Simulation summary

compound, space group, theory, elastic tensor component C44 [GPa], VRH Poisson's ratio, longitudinal wave speed cL in a polycrystal [km/s], aggregate shear-wave velocity VS [km/s], Debye temperature from elastic constants [K]
TiMoSi₃C₅, "P3m1, no. 156", PET-OMat-S (machine-learned potential), 53.82, 0.307, 8.455, 4.461, 657.1